First-principles data

With DFT-HSE06, we obtain for MgZn3Sn2SO7 (space group P1, No. 1) (two solute atoms far from each other) a shortest distance between the two S atoms of 5.231 Å. Calculations on Na2ZrGe2SO6 (space group P-1, No. 2) (middle one of the dopant pairs) with DFT-HSE06 yield a shortest distance between the two S atoms of 3.445 Å.